* uncovered (111) face of copper, surface Cu atom (bonded to 9 Cu, and to N of the adsorbate; 0.2 Å above the adsorbate-free surface's top heavy atom; one of 2 alike) beside intact adsorbed SiMe(NMe2)3, coverage 1.14 per nm²: r2SCAN+rVV10 smallest bond length d(Cu–Cu) 2.54 Å, length of the longest copper–copper bond 2.64 Å, Cu–N bond length to the adsorbate 2.33 Å